First-principles data

DLPNO-CCSD(T)/CBS//B3LYP-D4 plus ωB97M-V/SMD solvation predicts that the aqueous cleavage of the Si-O bond of Si(OH)2F-OH by F⁻ with NH4⁺ (microsolvated by 3 additional H2O, c(preassociated etchant) = 1 mol/L, associative path) (remark: this method missed its lab check; a structure keeps a stray imaginary mode) has a free energy of intermediate 2 (an adduct) with respect to the isolated reactants at 25 °C of 41.3 kJ/mol.